Computed values

gaseous SbCl2(NHtBu) (name: (tert-butylamido)dichloroantimony) was studied in binary-encounter-Bethe (BEB) theory on G0W0 levels//ωB97X-D3(BJ) (remark: not checked against measurements), where its total electron-impact ionization cross section at 10 eV equals 0.0810 Å², its total electron-impact ionization cross section at 12 eV equals 0.840 Å², its total electron-impact ionization cross section at 15 eV equals 3.80 Å², its total electron-impact ionization cross section at 20 eV equals 9.74 Å², its total electron-impact ionization cross section at 30 eV equals 17.9 Å² and its total electron-impact ionization cross section at 50 eV equals 24.3 Å².
Within binary-encounter-Bethe (BEB) theory on G0W0 levels//ωB97X-D3(BJ), gaseous SiH2(OtBu) (name: (tert-butoxo)dihydridosilicon) (remark: not checked against measurements) is found to have a total electron-impact ionization cross section at 10 eV of 0.280 Å², a total electron-impact ionization cross section at 12 eV of 0.690 Å², a total electron-impact ionization cross section at 15 eV of 2.25 Å², a total electron-impact ionization cross section at 20 eV of 6.15 Å², a total electron-impact ionization cross section at 30 eV of 11.8 Å² and a total electron-impact ionization cross section at 50 eV of 16.3 Å².
Within binary-encounter-Bethe (BEB) theory on G0W0 levels//ωB97X-D3(BJ), gaseous ZnMe(dmp) (name: (3-dimethylaminopropyl)(methyl)zinc) (remark: not checked against measurements) is found to have a total electron-impact ionization cross section at 10 eV of 0.431 Å², a total electron-impact ionization cross section at 12 eV of 1.19 Å², a total electron-impact ionization cross section at 15 eV of 3.47 Å², a total electron-impact ionization cross section at 20 eV of 8.22 Å², a total electron-impact ionization cross section at 30 eV of 15.4 Å² and a total electron-impact ionization cross section at 50 eV of 21.5 Å².
Within binary-encounter-Bethe (BEB) theory on G0W0 levels//ωB97X-D3(BJ), gaseous P(SiH3)2 (name: bis(silyl)phosphorus) (remark: not checked against measurements) is found to have a total electron-impact ionization cross section at 10 eV of 0.0758 Å², a total electron-impact ionization cross section at 12 eV of 0.828 Å², a total electron-impact ionization cross section at 15 eV of 2.94 Å², a total electron-impact ionization cross section at 20 eV of 6.49 Å², a total electron-impact ionization cross section at 30 eV of 11.0 Å² and a total electron-impact ionization cross section at 50 eV of 13.4 Å².
gaseous In(NH2) (name: amidoindium) was studied in binary-encounter-Bethe (BEB) theory on G0W0 levels//ωB97X-D3(BJ) (remark: not checked against measurements), where its total electron-impact ionization cross section at 10 eV equals 0.475 Å², its total electron-impact ionization cross section at 12 eV equals 1.21 Å², its total electron-impact ionization cross section at 15 eV equals 2.23 Å², its total electron-impact ionization cross section at 20 eV equals 3.79 Å², its total electron-impact ionization cross section at 30 eV equals 5.79 Å² and its total electron-impact ionization cross section at 50 eV equals 7.50 Å².
Within binary-encounter-Bethe (BEB) theory on G0W0 levels//ωB97X-D3(BJ), gaseous TiCl3(NEtMe) (name: trichloro(ethylmethylamido)titanium) (remark: not checked against measurements) is found to have a total electron-impact ionization cross section at 10 eV of 0.0326 Å², a total electron-impact ionization cross section at 12 eV of 0.430 Å², a total electron-impact ionization cross section at 15 eV of 3.32 Å², a total electron-impact ionization cross section at 20 eV of 9.06 Å², a total electron-impact ionization cross section at 30 eV of 17.0 Å² and a total electron-impact ionization cross section at 50 eV of 23.4 Å².
gaseous AsMe2(OSiMe3) (name: dimethyl(trimethylsiloxy)arsine) was studied in binary-encounter-Bethe (BEB) theory on G0W0 levels//ωB97X-D3(BJ) (remark: not checked against measurements), where its total electron-impact ionization cross section at 10 eV equals 0.220 Å², its total electron-impact ionization cross section at 12 eV equals 1.07 Å², its total electron-impact ionization cross section at 15 eV equals 3.55 Å², its total electron-impact ionization cross section at 20 eV equals 9.57 Å², its total electron-impact ionization cross section at 30 eV equals 17.9 Å² and its total electron-impact ionization cross section at 50 eV equals 24.2 Å².
Within binary-encounter-Bethe (BEB) theory on G0W0 levels//ωB97X-D3(BJ), gaseous ReH3 (name: rhenium trihydride) (remark: not checked against measurements; a ground state's spin is unsure) is found to have a total electron-impact ionization cross section at 10 eV of 0.102 Å², a total electron-impact ionization cross section at 12 eV of 0.606 Å², a total electron-impact ionization cross section at 15 eV of 1.96 Å², a total electron-impact ionization cross section at 20 eV of 3.97 Å², a total electron-impact ionization cross section at 30 eV of 6.21 Å² and a total electron-impact ionization cross section at 50 eV of 7.52 Å².
gaseous MgCp2 (name: bis(cyclopentadienyl)magnesium) was studied in binary-encounter-Bethe (BEB) theory on G0W0 levels//ωB97X-D3(BJ) (remark: not checked against measurements), where its total electron-impact ionization cross section at 10 eV equals 1.06 Å², its total electron-impact ionization cross section at 12 eV equals 2.62 Å², its total electron-impact ionization cross section at 15 eV equals 5.69 Å², its total electron-impact ionization cross section at 20 eV equals 11.4 Å², its total electron-impact ionization cross section at 30 eV equals 19.7 Å² and its total electron-impact ionization cross section at 50 eV equals 25.9 Å².
gaseous SeCl(OiPr) (name: chloro(isopropoxo)selenium) was studied in binary-encounter-Bethe (BEB) theory on G0W0 levels//ωB97X-D3(BJ) (remark: not checked against measurements), where its total electron-impact ionization cross section at 10 eV equals 0.229 Å², its total electron-impact ionization cross section at 12 eV equals 0.753 Å², its total electron-impact ionization cross section at 15 eV equals 2.62 Å², its total electron-impact ionization cross section at 20 eV equals 6.63 Å², its total electron-impact ionization cross section at 30 eV equals 12.4 Å² and its total electron-impact ionization cross section at 50 eV equals 17.0 Å².
Within binary-encounter-Bethe (BEB) theory on G0W0 levels//ωB97X-D3(BJ), gaseous MoF(NH2) (name: amidofluoromolybdenum) (remark: not checked against measurements) is found to have a total electron-impact ionization cross section at 10 eV of 0.399 Å², a total electron-impact ionization cross section at 12 eV of 1.12 Å², a total electron-impact ionization cross section at 15 eV of 2.32 Å², a total electron-impact ionization cross section at 20 eV of 4.42 Å², a total electron-impact ionization cross section at 30 eV of 7.12 Å² and a total electron-impact ionization cross section at 50 eV of 9.32 Å².
Within binary-encounter-Bethe (BEB) theory on Hartree-Fock orbitals with an ωB97M-V threshold, gaseous ScH(OiPr)2 (name: hydridodiisopropoxoscandium) (remark: not checked against measurements) is found to have a total electron-impact ionization cross section at 10 eV of 0.146 Å², a total electron-impact ionization cross section at 12 eV of 0.689 Å², a total electron-impact ionization cross section at 15 eV of 2.47 Å², a total electron-impact ionization cross section at 20 eV of 7.19 Å², a total electron-impact ionization cross section at 30 eV of 14.4 Å² and a total electron-impact ionization cross section at 50 eV of 20.6 Å².
Within binary-encounter-Bethe (BEB) theory on G0W0 levels//ωB97X-D3(BJ), gaseous SiF2(NiPr2) (name: (diisopropylamido)difluorosilicon) (remark: not checked against measurements) is found to have a total electron-impact ionization cross section at 10 eV of 0.231 Å², a total electron-impact ionization cross section at 12 eV of 0.671 Å², a total electron-impact ionization cross section at 15 eV of 2.38 Å², a total electron-impact ionization cross section at 20 eV of 7.33 Å², a total electron-impact ionization cross section at 30 eV of 15.2 Å² and a total electron-impact ionization cross section at 50 eV of 22.1 Å².
Within binary-encounter-Bethe (BEB) theory on G0W0 levels//ωB97X-D3(BJ), gaseous SiF2(NMe2) (name: (dimethylamido)difluorosilicon) (remark: not checked against measurements) is found to have a total electron-impact ionization cross section at 10 eV of 0.150 Å², a total electron-impact ionization cross section at 12 eV of 0.537 Å², a total electron-impact ionization cross section at 15 eV of 1.26 Å², a total electron-impact ionization cross section at 20 eV of 3.65 Å², a total electron-impact ionization cross section at 30 eV of 7.78 Å² and a total electron-impact ionization cross section at 50 eV of 11.6 Å².
Within binary-encounter-Bethe (BEB) theory on G0W0 levels//ωB97X-D3(BJ), gaseous SiCl(NH2)2 (name: diamidochlorosilicon) (remark: not checked against measurements) is found to have a total electron-impact ionization cross section at 10 eV of 0.252 Å², a total electron-impact ionization cross section at 12 eV of 0.790 Å², a total electron-impact ionization cross section at 15 eV of 2.35 Å², a total electron-impact ionization cross section at 20 eV of 5.10 Å², a total electron-impact ionization cross section at 30 eV of 8.91 Å² and a total electron-impact ionization cross section at 50 eV of 11.9 Å².
Within binary-encounter-Bethe (BEB) theory on G0W0 levels//ωB97X-D3(BJ), gaseous NiO (name: nickel monoxide) (remark: not checked against measurements) is found to have a total electron-impact ionization cross section at 10 eV of 0.0561 Å², a total electron-impact ionization cross section at 12 eV of 0.425 Å², a total electron-impact ionization cross section at 15 eV of 1.15 Å², a total electron-impact ionization cross section at 20 eV of 2.22 Å², a total electron-impact ionization cross section at 30 eV of 3.66 Å² and a total electron-impact ionization cross section at 50 eV of 5.10 Å².
gaseous La(SMe)3 (name: tris(methanethiolato)lanthanum) was studied in binary-encounter-Bethe (BEB) theory on G0W0 levels//ωB97X-D3(BJ) (remark: not checked against measurements), where its total electron-impact ionization cross section at 10 eV equals 1.29 Å², its total electron-impact ionization cross section at 12 eV equals 3.93 Å², its total electron-impact ionization cross section at 15 eV equals 7.98 Å², its total electron-impact ionization cross section at 20 eV equals 14.5 Å², its total electron-impact ionization cross section at 30 eV equals 22.7 Å² and its total electron-impact ionization cross section at 50 eV equals 28.2 Å².
Within binary-encounter-Bethe (BEB) theory on G0W0 levels//ωB97X-D3(BJ), gaseous RhBr(CO)3 (name: bromotricarbonylrhodium) (remark: not checked against measurements) is found to have a total electron-impact ionization cross section at 10 eV of 0.310 Å², a total electron-impact ionization cross section at 12 eV of 1.55 Å², a total electron-impact ionization cross section at 15 eV of 3.69 Å², a total electron-impact ionization cross section at 20 eV of 7.19 Å², a total electron-impact ionization cross section at 30 eV of 12.9 Å² and a total electron-impact ionization cross section at 50 eV of 17.7 Å².
Within binary-encounter-Bethe (BEB) theory on Hartree-Fock orbitals with an ωB97M-V threshold, gaseous MoCl5(NMe3) (name: pentachloro(trimethylamine)molybdenum) (remark: not checked against measurements; its ionization threshold is unsure) is found to have a total electron-impact ionization cross section at 10 eV of 0.0828 Å², a total electron-impact ionization cross section at 12 eV of 0.340 Å² and a total electron-impact ionization cross section at 15 eV of 2.81 Å².
Within binary-encounter-Bethe (BEB) theory on G0W0 levels//ωB97X-D3(BJ), gaseous P(SiMe3)Cl2 (name: dichloro(trimethylsilyl)phosphine) (remark: not checked against measurements) is found to have a total electron-impact ionization cross section at 10 eV of 0.229 Å², a total electron-impact ionization cross section at 12 eV of 0.936 Å², a total electron-impact ionization cross section at 15 eV of 3.64 Å², a total electron-impact ionization cross section at 20 eV of 9.51 Å², a total electron-impact ionization cross section at 30 eV of 17.3 Å² and a total electron-impact ionization cross section at 50 eV of 23.0 Å².
Within binary-encounter-Bethe (BEB) theory on G0W0 levels//ωB97X-D3(BJ), gaseous Ru(CO)4(N2) (name: tetracarbonyl(dinitrogen)ruthenium) (remark: not checked against measurements) is found to have a total electron-impact ionization cross section at 10 eV of 0.516 Å², a total electron-impact ionization cross section at 12 eV of 1.40 Å², a total electron-impact ionization cross section at 15 eV of 2.61 Å², a total electron-impact ionization cross section at 20 eV of 6.08 Å², a total electron-impact ionization cross section at 30 eV of 12.4 Å² and a total electron-impact ionization cross section at 50 eV of 18.3 Å².
Within binary-encounter-Bethe (BEB) theory on Hartree-Fock orbitals with an ωB97M-V threshold, gaseous AsMe2(tBu) (name: (tert-butyl)dimethylarsine) (remark: not checked against measurements) is found to have a total electron-impact ionization cross section at 10 eV of 0.497 Å², a total electron-impact ionization cross section at 12 eV of 1.23 Å², a total electron-impact ionization cross section at 15 eV of 2.97 Å², a total electron-impact ionization cross section at 20 eV of 7.57 Å², a total electron-impact ionization cross section at 30 eV of 14.3 Å² and a total electron-impact ionization cross section at 50 eV of 19.6 Å².
Within binary-encounter-Bethe (BEB) theory on Hartree-Fock orbitals with an ωB97M-V threshold, gaseous SnOI2 (name: diiodooxotin) (remark: not checked against measurements) is found to have a total electron-impact ionization cross section at 10 eV of 0.0752 Å² and a total electron-impact ionization cross section at 12 eV of 0.801 Å².
gaseous SnCl2(NH3) (name: amminedichlorotin) was studied in binary-encounter-Bethe (BEB) theory on G0W0 levels//ωB97X-D3(BJ) (remark: not checked against measurements), where its total electron-impact ionization cross section at 10 eV equals 0.160 Å², its total electron-impact ionization cross section at 12 eV equals 1.06 Å², its total electron-impact ionization cross section at 15 eV equals 3.52 Å², its total electron-impact ionization cross section at 20 eV equals 7.09 Å², its total electron-impact ionization cross section at 30 eV equals 11.6 Å² and its total electron-impact ionization cross section at 50 eV equals 14.7 Å².